DFT results

Formula  Space group  System  Method  Remark  Substitution energy [eV]
tetragonal MgBi2O6  P4_2/mnm  Bi-site Au, on 1 of 8 sublattice sites  HSE  -  4.3
Mg2ZnGa9  P4/mmm  Cd substituting for Ga (site 3 of 4), 1 in 18  MACE-MPA-0 (machine-learned potential)  -  0.1
Hf3Zr2TiN6  P-3m1  P substituting for N (site 3 of 3), 1 in 24  HSE  doubtful: it includes the strain energy of another functional's geometry  2.7
orthorhombic magnesium oxide  Ibam  O-site N (site 1 of 3), on 1 of 24 sublattice sites  SevenNet-0 (machine-learned potential)  -  5.4
2H-TaS2  P63/mmc  Mg substituting for Ta, 1 in 8  r²SCAN  doubtful: it includes the strain energy of another functional's geometry  2.0
trigonal YScCu2O4  P-3m1  Cu-site Ag, on 1 of 8 sublattice sites  LDA  doubtful: it includes the strain energy of another functional's geometry  0.4
orthorhombic TaIrSi  Pnma  Ta-site Hf, on 1 of 8 sublattice sites  r2SCAN+SOC  doubtful: it includes the strain energy of another functional's geometry  -0.9
HgZn5S3Se3  Pm  Cl substituting for S (next to 2 Hg and 2 Zn), 1 in 6  GGA-PBEsol  -  0.8
alpha-tin monosulfide  Pnma  Sn-site Re, on 1 of 16 sublattice sites  PET-OMat-S (machine-learned potential)  -  3.2
monoclinic TaNb2MoGe8  Pm  Ge-site Ga (site 1 of 8), on 1 of 16 sublattice sites  PET-OMAD-S (machine-learned potential)  -  0.4
Fr2ZnSe2  Ibam  Ga substituting for Zn, 1 in 6  HSE  doubtful: it includes the strain energy of another functional's geometry  1.3
monoclinic W3MoSSe7  Pm  Se-site Bi (site 6 of 7), on 1 of 14 sublattice sites  LDA  doubtful: it includes the strain energy of another functional's geometry  2.2
tetragonal Ta2VSi2  P4/mbm  vanadium-site Cr, on 1 of 6 sublattice sites  BEEF-vdW  doubtful  0.6
orthorhombic perovskite lanthanum gallate  -  O-site C (site 1 of 2), on 1 of 24 sublattice sites  r2SCAN+rVV10  -  8.4
Ni3ZnO7  R-3  N substituting for O (next to 3 Ni), 1 in 28  r²SCAN  -  3.6
alpha-zinc orthovanadate  -  vanadium-site Ag, on 1 of 4 sublattice sites  r²SCAN  -  12.6
trigonal ordered HfS1.25Se0.75  P3m1  Hf-site Sc (site 2 of 4), on 1 of 12 sublattice sites  HSE06+D3(BJ)  doubtful: it includes the strain energy of another functional's geometry  0.6
RhPt4  R-3m  Ir substituting for Pt (next to 12 Pt), 1 in 28  LDA  doubtful: it includes the strain energy of another functional's geometry  0.3
wolframite-type scandium tantalate  -  Sc-site Lu, on 1 of 4 sublattice sites  optB88-vdW  doubtful: it includes the strain energy of another functional's geometry  0.0
B2 PdCu  Pm-3m  Cu-site Mg, on 1 of 16 sublattice sites  HSE  -  -1.9
monoclinic ScHf2ZrN4  P2/m  N-site C (next to 3 Hf, 1 Sc and 2 Zr), on 1 of 16 sublattice sites  GGA-PBEsol  -  1.8
orthorhombic Ba5Au2Ga  Fmmm  Au-site Li, on 1 of 8 sublattice sites  BEEF-vdW  doubtful: it includes the strain energy of another functional's geometry  1.7
tetragonal TaPd9Ga2  P4/mmm  Ga-site Hg, on 1 of 8 sublattice sites  r2SCAN+rVV10  doubtful: it includes the strain energy of another functional's geometry  1.2
tetragonal LaMnIn5  P4/mmm  In-site Hg (12-fold site), on 1 of 20 sublattice sites  HSE  doubtful: it includes the strain energy of another functional's geometry  0.0
cubic V6GeSb  Pm-3  Ge-site Si, on 1 of 4 sublattice sites  GGA-PBEsol  -  -0.5
monoclinic lutetium orthovanadate  C2/c  Lu-site Pd, on 1 of 4 sublattice sites  HSE  -  11.0
triclinic CaGe2O5  P-1  Ca-site Ba, on 1 of 4 sublattice sites  r²SCAN  -  1.2
tetragonal ordered RbCl0.75Br0.25  I4/mmm  Rb-site Ba (next to 2 Br and 4 Cl), on 1 of 16 sublattice sites  WC  -  0.9
C15 TaCo2  Fd-3m  Ta-site La, on 1 of 8 sublattice sites  SevenNet-l3i5 (machine-learned potential)  -  1.4
tetragonal NaTlO2  I4_1/amd  Na-site Hg, on 1 of 8 sublattice sites  GGA-PBEsol  -  2.6
monoclinic In3PAs2  P2_1  In-site Ge (site 2 of 3), on 1 of 12 sublattice sites  HSE  doubtful: it includes the strain energy of another functional's geometry  1.5
tetragonal tungsten(VI) oxide  P4/ncc  W-site Li, on 1 of 8 sublattice sites  GGA-PBEsol  -  8.4